DFT results

KSc2InS4 [P2/m, #10]; r²SCAN+rVV10; energy above competing phases 30 meV/atom
Na2CuNiO4 [P2/m]; r²SCAN+U; energy above competing phases 41 meV/atom
Ba2ZnO2I2 [C2/m, #12]; DFT (r2SCAN); energy above competing phases 28 meV/atom
NaLaMgSb2 [P21/m]; DFT (r2SCAN); energy above competing phases 48 meV/atom